First-principles data

| Formula | Space group | Case | Theory | Remark | Result |
|---|---|---|---|---|---|
| hydroxylated monoclinic HfO2(-111), with 2.3 terminal OH and 2.3 bridging OH per nm² | - | N atom (bonded to H and 2 C, and to Hf of the surface; donating an H bond to O) of intact adsorbed HNEtMe, coverage 0.76 per nm² | PBEsol ΔSCF on r2SCAN+rVV10 geometries | not checked against measurements | core-level N 1s binding-energy shift (relative to N bonded to H and 2 C in gaseous HNEtMe) -0.36 eV |
| wurtzite GaN | P63mc | Be on Ga's site next to a vacancy of N, charge 0, atom: N with 1 Be at 1.70 Å and 3 Ga at 1.95 to 1.97 Å, 1.7 Å from the defect | HSE06 ΔSCF on r2SCAN geometries | such values missed their lab check | N 1s core-level shift relative to the perfect crystal -0.24 eV |
| amorphous SiO2 with 4.1 F atoms/nm² | - | N atom (in C8H24MoN4; bonded to 2 C and Mo, and to Si of the surface) of reacted Mo(NMe2)4 (inserted into a surface Si-O bond), coverage 0.69 × 10¹⁴ cm⁻² | r2SCAN ΔSCF on r2SCAN+rVV10 geometries | not checked against measurements; one small patch, and a learned potential made the glass; the surface is metastable, as it has a lower form; other products may be lower | shift in N 1s binding energy relative to N bonded to 2 C and Mo in the gas-phase Mo(NMe2)4 molecule 1.96 eV; initial-state part of the N 1s shift (relative to N bonded to 2 C and Mo in gaseous Mo(NMe2)4) 2.12 eV; final-state (screening) part of the N 1s shift (relative to N bonded to 2 C and Mo in gaseous Mo(NMe2)4) -0.16 eV |
| clean m-ZrO2(-111) | - | N atom (in C2H6N; bonded to 2 C, and to Zr of the surface; N-C 1.44 to 1.45 Å, N-surface Zr 2.09 Å) of the adsorbed product of the step Hf(NMe2)3* → Hf(NMe2)2* + NMe2* (earlier: Hf(NMe2)4 dissociates at its bond to NMe2), coverage 0.75 × 10¹⁴ cm⁻² | r2SCAN ΔSCF on r2SCAN+rVV10 geometries | not checked against measurements; the product may have lower forms | N 1s ΔBE (ref.: N bound to 2 C and 1 Hf in gaseous Hf[N(CH3)2]4) -0.89 eV; initial-state contribution to the N 1s core-level shift relative to N bonded to 2 C and Hf in gas-phase Hf(NMe2)4 0.34 eV; ΔBE_final-state(N 1s) vs. N bonded to 2 C and Hf in Hf(NMe2)4(g) -1.23 eV |
| Si3N4/Al0.25Ga0.75N structure with polar interfaces | - | N atom (bonded to 3 Si at 1.66 to 1.76 Å; 5.3 Å from the defect's centre; 5.4 Å into the amorphous Si3N4 from the interface at the metal face (0001) of Al0.25Ga0.75N) at an N vacancy (charge 0; spin moment 1 μB; 3.7 Å into the amorphous Si3N4 from the interface at the N face (000-1) of Al0.25Ga0.75N) in a stack | r2SCAN ΔSCF on HSE06 geometries | atoms' shifts narrowly missed their lab check; one small model of the interface; the mean of any spin-split line; the carrier is trapped on other atoms nearby | N 1s BE shift vs. the same atom without the defect 0.09 eV |